CdSn3Se4 (R-3m), (10-10) surface, 3.6 Å film
functional: PBEsol
mean NN distance: 2.657 Å
film thickness (nucleus to nucleus): 3.687 Å
smallest interatomic separation: 2.500 Å